double perovskite NaLa$_2$TaO$_6$
functional: DFT (r2SCAN)
remark: without LO-TO splitting
ω$_{max}$(Γ): 737 cm-1

Sc$_4$Mo$_2$AsTe (Cmmm, orthorhombic)
functional: WC
electronic density of states near the Fermi level (within about 0.2 eV): 1.125 states/eV per atom

InBi$_2$AsTa$_4$O$_{16}$ (P1, triclinic)
functional: WC
remark: doubtful: it includes the strain energy of another functional's geometry
formation energy per atom: -2.32 eV/atom

AgGeSiAs$_2$P (P1, triclinic)
functional: AM05
remark: doubtful: it includes the strain energy of another functional's geometry
mixing energy relative to AgGeSiP$_3$ and AgGeSiAs$_3$ in the Cm structure: 9.274 meV/atom

CaLaPd$_2$As$_2$ (P$\bar{3}$m1, trigonal)
functional: r²SCAN-L
formation energy per atom: -1.17 eV/atom

CaCuO$_2$ (P4/mmm, tetragonal), uniaxial strain ε = +2% along [100]
functional: DFT (r2SCAN)
volume per atom: 11.7 Å³/atom

RbAgPbF6 (P312), on the lattice of CsAgPbF6
functional: DD-r²SCANH+SOC
calculated VBM–CBM gap: 6.55 eV

CdZr$_3$N (Pmmm, orthorhombic), using the MgZr$_3$N cell parameters
functional: DFT (PBEsol)
electrical resistivity at 300 K: 39.1 μΩ-cm

Sc$_2$CS (I$\bar{4}$2d, tetragonal)
functional: DFT (PBEsol)
conduction-band effective mass: 0.42 m₀

Ag$_5$In (P$\bar{6}$2m, hexagonal)
functional: WC
electronic density of states near the Fermi level (within about 0.2 eV): 0.285 states/eV per atom

ordered CuAlSe$_{0.5}$S$_{1.5}$ (C2, monoclinic), uniaxial strain ε = +1% along [010]
functional: DFT (LDA)
E(ε) − E(0): 0.388 meV/atom
σ (uniaxial, tension positive): 0.681 GPa

B2 CoHf (Pm-3m), on the lattice of CoIn
functional: r²SCAN+SOC
magnetic moment per atom: 0.49 μB per atom